First-principles data

compound; space group; case; theory; remark; result
GaInLaCa; F-43m; -; MACE-MPA-0 (machine-learned potential); -; formation energy from the elements -0.5 eV atom⁻¹
IrK2F6; P-3m1; neutral H interstitial, cell size N_atoms = 27; r2SCAN+D3(BJ); -; "net μ_spin per cell 2 Bohr magnetons; maximum spin magnetic moment on a single atom 0.521 Bohr magnetons"
In2GaAs2Sb; I-4m2; (100) surface, 10.7 Å film; r²SCAN; -; ionization energy 4.8 eV
MnCr5Ta6(001) surface; Immm; film 13.0 angstroms in thickness; r2SCAN+rVV10; -; calculated electronic band gap 0.0 eV
CuRh3Mg4(100) surface; I4/mmm; film 8.7 angstroms in thickness; r²SCAN; -; "avg. NN distance rNN 2.620 angstrom; height difference between the highest and lowest nuclei in the film 6.918 angstrom; minimum nearest-neighbour distance 2.569 angstrom"
VMoS3Se; P3m1; W-on-vanadium substitution (next to 6 S), substitution level 1/6; SCAN+rVV10; doubtful; net μ_spin per cell 4.534 Bohr magnetons
Al2Fe2La2C(010) surface; C2/m; film 6.3 angstroms in thickness; r²SCAN; -; work function Φ 3.7 eV
GaInZn(001) surface; C2/m; film 17.9 angstroms in thickness; rev-vdW-DF2; -; work function Φ 4.1 eV
ReWSeS3; -; two-dimensional structure; optB88-vdW; -; density of states N(E) averaged over approximately EF ± 0.4 eV 0.415 states/eV per atom
MgCaP2Se6; -; neutral Mg antisite on the Se site in a sheet, cell size N_atoms = 30; AM05; doubtful; EA 4.4 eV
In2Cu3Pd4(010) surface; C2/m; film 8.1 angstroms in thickness; r²SCAN; -; calculated electronic band gap 0.0 eV
TaNiAl2; P4/mmm; -; r2SCAN+rVV10; -; "density of states N(E) averaged over approximately EF ± 0.2 eV 0.432 states/eV per atom; ⟨vF⟩ 4.541 10⁵ m/s"
BeHgMgS3; P3m1; -; MACE-MPA-0 (machine-learned potential); -; formation energy from the elements -0.7 eV atom⁻¹
HfSe3; P21/m; Mg-on-Hf substitution, substitution level 1/8; optB88-vdW; -; density of states N(E) averaged over approximately EF ± 0.4 eV 0.316 states/eV per atom
ZrScMg; -; (100)-oriented film, t ≈ 8 Å, outermost Mg atoms replaced with Al; r²SCAN; -; density of states N(E) averaged over approximately EF ± 0.2 eV 0.989 states/eV per atom
TcKRb2O4; I-4; -; SevenNet-l3i5 (machine-learned potential); -; B0 25 GPa
BaAlP2O8; P-3m1; neutral O vacancy (4-fold site), 36-atom cell, from the pure elements; r²SCAN; doubtful; E_f 0.3 eV
PtLi4O4; I4/m; -; r²SCAN; -; "cell parameter a 6.827 angstrom; lattice parameter c 3.802 angstrom; density 5.375 g/cc; avg. NN distance rNN 1.938 angstrom; mean Li–neighbor distance (4 nearest neighbors) 1.972 angstrom"
Sr2Sb2Te; -; (101)-oriented film, film thickness ~12 Å, plane indexed on the ordered lattice; r²SCAN; -; EA 2.3 eV
Ga3BN2P2; P3m1; neutral N-site vacancy (next to 4 Ga), cell size N_atoms = 32; GGA-PBEsol; -; density of states N(E) averaged over approximately EF ± 0.4 eV 0.130 states/eV per atom
Ge2Sb4STe7; Pm; two-dimensional structure, number of layers: 1; r2SCAN+rVV10; -; calculated minimum direct energy gap 0.762 eV
β-FeB; Pnma; (001) surface, 7.9 Å film; BLYP; doubtful: it includes the strain energy of another functional's geometry; surface energy γ 1.8 J m-2
HfTaV2Ge2; P4mm; Ti substituting for Hf, 1 in 4; GGA-PBEsol; -; energy of substitution 0.1 eV
Ni2Pd2Fe6CoMn; Pm; -; OFR2; doubtful: it includes the strain energy of another functional's geometry; formation energy from the elements 0.1 eV atom⁻¹